DFT results

formula; space group; case; functional; result
AuTa₃O₈ (gold tantalum oxide); Ibam, #72; -; Boltzmann equation in r2SCAN; "share of the lattice thermal conductivity that is tunnelling between modes at 300 K by the Boltzmann equation in r2SCAN 40.45 %; ratio of the lattice thermal conductivity in r2SCAN at 300 K in the best direction to that in the worst 1.46; lattice thermal conductivity in r2SCAN at 300 K in the worst direction 1.83 W/(m K); mean width of the phonons, as a share of their frequency, in r2SCAN at 300 K 5.4 %; mean lattice thermal conductivity at 300 K by the Boltzmann equation in r2SCAN 2.24 W/(m K)"
MnZr2Se4; C2/m; (31-1) surface; r²SCAN; surface energy 0.55 J/m2